Calculated properties

LDA predicts that FeSe (ferrous selenide) (P6<sub>3</sub>/mmc) has an electronic DOS in a window of about ±0.2 eV centered on the Fermi energy of 1.150 states/eV per atom, a mean Fermi velocity ⟨v<sub>F</sub>⟩ of 2.678 10⁵ m/s, an electron spin polarization in an energy window around E<sub>F</sub> of -40.75 % and a largest on-site spin moment of 1.832 μB.

MS2 predicts that InPbSi (P63/mmc) has an electronic DOS in a window of about ±0.2 eV centered on the Fermi energy of 0.437 states/eV per atom.

PBEsol gives PdSi (palladium monosilicide) (P2<sub>1</sub>3) (at the lattice parameters of NiSi) an electronic DOS in a window of about ±0.2 eV centered on the Fermi energy of 0.308 states/eV per atom.

WC gives Ni<sub>3</sub>Au<sub>3</sub>Sn<sub>2</sub> (Pm) an electronic DOS in a window of about ±0.2 eV centered on the Fermi energy of 0.515 states/eV per atom.

PBEsol gives HfN (hafnium mononitride) (P6<sub>3</sub>mc) an electronic DOS in a window of about ±0.2 eV centered on the Fermi energy of 0.702 states/eV per atom and a mean Fermi velocity ⟨v<sub>F</sub>⟩ of 3.936 10⁵ m/s.

PBEsol predicts that Ti<sub>2</sub>SiGe (C2/m) ((001) in-plane biaxial strain of -3.6%, no out-of-plane cell relaxation) has an electronic DOS in a window of about ±0.2 eV centered on the Fermi energy of 0.481 states/eV per atom, a mean Fermi velocity ⟨v<sub>F</sub>⟩ of 3.531 10⁵ m/s, an elastic strain energy of 46.09 meV atom⁻¹ and an average in-plane stress (σ<sub>xx</sub> + σ<sub>yy</sub>)/2 (tensile > 0) of -14.88 GPa.

PBE gives BaCaVO<sub>4</sub> (I4mm) (under biaxial strain of +1.5% in the (100) plane) (remark: doubtful: the k-mesh, or the interpolation on it, may be too coarse) an electronic DOS in a window of about ±0.2 eV centered on the Fermi energy of 0.383 states/eV per atom.

PBEsol predicts that ZrMoO<sub>6</sub> (Pmm2) has an electronic DOS in a window of about ±0.2 eV centered on the Fermi energy of 0.961 states/eV per atom.

LDA predicts that HfTe2 (P-3m1) has an electronic DOS in a window of about ±0.2 eV centered on the Fermi energy of 0.307 states/eV per atom and a mean Fermi velocity ⟨v<sub>F</sub>⟩ of 5.147 10⁵ m/s.

PBEsol gives TaNb3C3 (R3m) (+1.5% biaxial strain in the (0001) plane) an electronic DOS in a window of about ±0.2 eV centered on the Fermi energy of 0.389 states/eV per atom.

r2SCAN gives C15 MgZn<sub>2</sub> an electronic DOS in a window of about ±0.2 eV centered on the Fermi energy of 0.207 states/eV per atom.

PBE+SOC predicts that a 2D form of SiTe<sub>2</sub> (silicon ditelluride) has an electronic DOS in a window of about ±0.2 eV centered on the Fermi energy of 0.471 states/eV per atom.

SCAN gives Au<sub>2</sub>In<sub>3</sub>Sb (R3m) an electronic DOS in a window of about ±0.2 eV centered on the Fermi energy of 0.328 states/eV per atom.

optB88-vdW predicts that PbBi<sub>5</sub> (P-62m) (at p = 6 GPa) (remark: doubtful) has an electronic DOS in a window of about ±0.2 eV centered on the Fermi energy of 0.598 states/eV per atom.

r2SCAN gives PtGeSeTe (P4/mmm) an electronic DOS in a window of about ±0.2 eV centered on the Fermi energy of 0.352 states/eV per atom and a mean Fermi velocity ⟨v<sub>F</sub>⟩ of 10.51 10⁵ m/s.

rev-vdW-DF2 gives HfReS<sub>2</sub>Te<sub>2</sub> (P3m1) an electronic DOS in a window of about ±0.2 eV centered on the Fermi energy of 0.759 states/eV per atom.